DFT results

At the r2SCAN+U level, Pu4KCl12 (Im-3) shows a magnitude of the spin contribution to the plutonium magnetic moment in the presence of SOC of 4.77 Bohr magnetons and a total spin moment M_spin with spin–orbit coupling (SOC) of 20.43 μB per formula unit.
At the r²SCAN level, Au2GdLi (P63/mmc) shows a magnitude of the spin contribution to the gadolinium magnetic moment in the presence of SOC of 7.08 Bohr magnetons.
At the r2SCAN+U+rVV10 level, VICl (C2/m) shows a magnitude of the spin contribution to the vanadium magnetic moment in the presence of SOC of 2.51 Bohr magnetons.
At the r2SCAN+rVV10 level, IrMn2Te6 (P-31m) shows a magnitude of the spin contribution to the manganese magnetic moment in the presence of SOC of 3.65 Bohr magnetons.